Computed values

- TiNbSe (P4/nmm), sheet, 1 layer: HSE06+D3(BJ) (remark: doubtful: it includes the strain energy of another functional's geometry) formation enthalpy -0.72 eV/atom
- Bi2 Ge1 Te4 (R-3m), Ge-site Mg, 1 of 4 replaced: r2SCAN+rVV10 unit-cell parameter a 4.340 Å, c-axis lattice parameter 41.97 Å, avg. dopant–NN distance (6 neighbors) 2.981 Å, relative change in volume per atom -0.011 %
- Al (P31m), Hg at a substitutional site (site 1 of 4), 1 of 54 replaced: MVS near-Fermi-level density of states (DOS, window half-width ≈ 0.4 eV) 0.406 states/eV per atom
- S4 Se2 Sn3 (C2/m), atomically thin sheet, 1-layer: r2SCAN+D3(BJ) cleaving energy 0.28 J/m²